Computed values

PBEsol ΔSCF on r²SCAN+rVV10 geometries run on bare amorphous InGaZnO4, Si atom (in a molecule with no bond to the surface; bonded to 3 H and Si; one of 2 alike) of intact adsorbed Si2H6, coverage 0.86 per nm² (remark: its lab check passed, but had no case like this; one small patch, and a learned potential made the glass; at best metastable, as a reacted form is lower) finished: Si 2p3/2 core ionization energy (relative to the vacuum level of the surface with no adsorbate, calibrated using one experimental peak) = 105.85 eV
r²SCAN+rVV10 on rescaled rev-vdW-DF2 geometries run on Co/Si-terminated CoSi(100) with one Si atom 4.4 Å below the surface replaced by Nb (remark: the same calculation in rev-vdW-DF2 missed its lab check on pure metals; the slab may have a lower magnetic state; the clean slab may be magnetic) finished: ΔE_sub (Nb from Nb(s), Si to Si(s)) = 1.61 eV
scalar-relativistic r²SCAN run on two-atom system of uncharged He and Sr in free space, lowest electronic state found, head-on collision, by centre-of-mass energy (remark: not checked against measurements) finished: r_min(E = 1000 eV) = 0.2491 Å, r_min(E = 3000 eV) = 0.1414 Å
r²SCAN+rVV10 run on bare W(110) slab, (1,3-cyclohexadiene)(p-cymene)ruthenium adsorbed, 1.13 nm² cell (remark: crowded by its periodic images; the adsorbed molecule has a nearly broken bond) finished: molecular E_ads, negative for exothermic adsorption = -4.72 eV
ωB97M-V//ωB97X-D3(BJ) run on gaseous ReO2F, name: fluorodioxorhenium finished: multiplicity of the most stable spin state = 1
ωB97M-V//ωB97X-D3(BJ) run on gas-phase dissociative electron attachment e⁻ + HfCl2(OtBu) → HfCl2⁻ + OtBu (remark: not checked against measurements) finished: 0 K thermochemical threshold energy = 3.99 eV
PBE0-D3(BJ)//ωB97X-D3(BJ) run on gas-phase dissociative ionization e⁻ + HfCp → Hf⁺ + Cp + 2 e⁻ (remark: not checked against measurements; an atom's spin-orbit lowering may be too small) finished: 0 K thermochemical threshold energy = 10.84 eV
r²SCAN+rVV10 run on free-standing (10-10) film of 2 cation layers cut from hexagonal (P-3m1) La2O3, indexed on a 3.9 × 3.9 × 6.1 Å cell, bare (remark: not checked against measurements; it may have no barrier to the lower form; only metastable) finished: cation interlayer distance d_1,2, counted from the surface and averaged over the two sides of the slab = 3.352 Å
r2SCAN meta-GGA run on a-In-Zn-O (cation ratio In:Zn = 1:5), O atom (bonded to 4 Zn; 2.78 Å from the defect) at interstitial H (charge -1; as H on metal; nearest metals Zn at 1.6 Å, Zn at 1.7 Å, Zn at 2.4 Å, Zn at 2.6 Å and Zn at 3.1 Å) (remark: such values missed their lab check; a learned potential made the glass; usually not the lowest form at this charge) finished: ¹⁷O NMR quadrupolar coupling parameter C_Q = 1.01 MHz, quadrupolar asymmetry = 0.36
r²SCAN with a full core hole run on amorphous form of Ga2O3, O atom (neighbours Ga at 1.88 Å (which has 5 O), Ga at 1.91 Å (5 O), Ga at 1.99 Å (5 O)), defect-free, quenched sample 1, 1 eV broadening, energy scale calibrated to ZnO's measured peak (remark: such values missed their lab check; a learned potential made the glass) finished: O K-edge XANES onset energy at σ = 0.25 Mb = 532.56 eV, normalized first moment of the O K-edge XAS spectrum over 528–548 eV = 539.19 eV, X-ray absorption peak energy Ep (O K edge, 1st of 3 peaks) = 534.2 eV, energy position of oxygen K-edge XANES peak 2 of 3 = 536.7 eV, position of the 3rd of 3 oxygen K-edge X-ray absorption peaks = 540.2 eV
HSE06 hybrid DFT run on alpha-Al2O3 (R-3c), F on O's site, charge 0, spin 1/2, about C2 symmetry, nucleus: Al with 6 O at 1.82 to 1.99 Å, 2.76 Å from the atom with the most spin, mean of 2 alike (remark: this charge is never the stable one) finished: ²⁷Al CQ = -3.64 MHz, η_EFG = 0.84, net spin within the atom's Voronoi cell = 0.009 electrons, local s-channel spin population (PAW-sphere projection) = 0.004 electrons, site-projected net spin of p character (PAW sphere) = 0.003 electrons, d-orbital spin population in the atom's PAW sphere = 0.001 electrons
HSE06 on r²SCAN+rVV10 geometries run on Ni-doped, O-deficient tetragonal ZrO2 (P42/nmc) with Ni on 6.25% of cation sites and compensating vacancies on 3.12% of O sites, stress-free, one quasi-random Zr30Ni2O62 cell (remark: not checked against measurements) finished: highest occupied state relative to that of the ferroelectric Pca2_1 phase (anion alignment) = -0.10 eV, ΔEC relative to the polar Pca21 phase (aligned at the anions) = 0.39 eV
r²SCAN+rVV10 run on germanium monolayer on silicon (001)-(2×1), hydrogen-passivated away from the reaction site, reaction Cl* + H* → HCl(g) (recombinative desorption; both atoms leave one Ge atom) with both atoms from the first of two neighbouring top atoms that aren't dimerised (GeH-Cl and GeH-H), 2.36 nm² cell (remark: this method missed its lab check on barriers) finished: activation barrier = 1.86 eV, barrier for the back reaction of the adsorbed products = 0.61 eV
r²SCAN on r²SCAN+rVV10 geometries run on bare Cu(111), C atom (bonded to 3 H and N) of intact adsorbed MeNHNH2, coverage 1.14 per nm² (remark: the hole is probably overscreened in this small cell) finished: Q_Bader of C (final state, incl. core-hole charge) = -0.82 e, ΔN_Bader of the adsorbate (core-hole state minus ground state, overestimates charge transfer) = 0.49
GGA-PBEsol run on polar orthorhombic (Pca21) Hf0.5Zr0.5O2 with Ge on 6.25% of the cation sites, clamped to the polar phase's (001) plane at 0% biaxial strain, in its own lowest orientation, one quasi-random Hf15Zr15Ge2O64 cell (remark: not checked against measurements) finished: energy referenced to the polar Pca21 film = 0.0 meV per formula unit
r²SCAN+rVV10 run on polar orthorhombic (Pca21) ZrO2 with 12.5% Ce on the cation sites, the dopants filling adjacent cation planes in turn, normal to the a axis, stress-free, Zr28Ce4O64 cell, uniform polarization reversal with the polar and spacer layers swapping roles (remark: this method missed its lab check; real films switch at far lower fields) finished: intrinsic Ec from the steepest slope of the path (forward) = 7.3 MV/cm, intrinsic Ec from the steepest slope of the path (backward) = 7.4 MV/cm